First-principles data

Ag2MnSe2 (P-3m1) by r2SCAN+rVV10 → formation energy -0.37 eV/atom
MnScO3 (No. 146) by DFT (r2SCAN) → formation energy -2.92 eV/atom